First-principles data

1. amorphous InGaZnO4 (cooled at 270 K/ps), Zn atom (bonded to 4 O; to 5 O without the defect; 3.42 Å from the defect) at an O vacancy (charge 0; the missing O was bonded to 1 In, 1 Ga and 2 Zn; nearest metals Zn at 1.7 Å, Zn at 1.7 Å, Ga at 1.7 Å, In at 2.4 Å and In at 3.4 Å): LAK on r²SCAN geometries (remark: such values missed their lab check; a learned potential made the glass; includes a lasting rearrangement of the glass) electric quadrupole interaction constant C_Q(⁶⁷Zn) 20.8 MHz